{"formula": "Cl₆KLiPb", "sg": "P312, no. 149", "xc": "HSE06 hybrid DFT", "calculated energy band gap [eV]": 2.86}
{"formula": "K2Na3H5", "sg": "C2/m", "xc": "HSE06 hybrid DFT", "calculated energy band gap [eV]": 4.27}
{"formula": "Cl₆CoCsY", "sg": "C2, no. 5", "xc": "HSE06 hybrid DFT", "calculated energy band gap [eV]": 4.58}
{"formula": "Br₆LaNaRb₂", "sg": "P2₁/c, no. 14", "xc": "HSE06 hybrid DFT", "calculated energy band gap [eV]": 5.84}
{"formula": "Nb₂Te", "sg": "C2/m, no. 12", "xc": "r2SCAN meta-GGA", "calculated energy band gap [eV]": 0.00}
{"formula": "AuVI6", "sg": "C2/m", "xc": "HSE06 hybrid DFT", "calculated energy band gap [eV]": 0.14}
{"formula": "NaZnAsS3", "sg": "P21/m", "xc": "HSE06 hybrid DFT", "calculated energy band gap [eV]": 2.00}
{"formula": "BaCu₂EuP₂", "sg": "P3̄m1, no. 164", "xc": "HSE06 hybrid DFT", "calculated energy band gap [eV]": 0.00}
{"formula": "Ba6IrAgAu2", "sg": "R3", "xc": "r2SCAN meta-GGA", "calculated energy band gap [eV]": 0.00}
{"formula": "CsCu₃F₁₂Na₄", "sg": "Im3̄, no. 204", "xc": "HSE06 hybrid DFT", "calculated energy band gap [eV]": 0.00}
{"formula": "F₅Fr₃Pd", "sg": "P4/mbm, no. 127", "xc": "r2SCAN meta-GGA", "calculated energy band gap [eV]": 2.76}
{"formula": "Ag₄Cl₈Cu", "sg": "C2/m, no. 12", "xc": "HSE06 hybrid DFT", "calculated energy band gap [eV]": 0.00}
{"formula": "F₆MoNaRb₂", "sg": "Fm3̄m, no. 225", "xc": "GW (G0W0@r²SCAN)", "calculated energy band gap [eV]": 6.33}
{"formula": "NiPtSb₂Sc₂", "sg": "Pm, no. 6", "xc": "HSE06 hybrid DFT", "calculated energy band gap [eV]": 0.33}
{"formula": "N₆Pa₃Si", "sg": "Cmc2₁, no. 36", "xc": "r2SCAN meta-GGA", "calculated energy band gap [eV]": 0.14}
{"formula": "Hf₂MgNa₂S₆", "sg": "C2/m, no. 12", "xc": "HSE06 hybrid DFT", "calculated energy band gap [eV]": 2.66}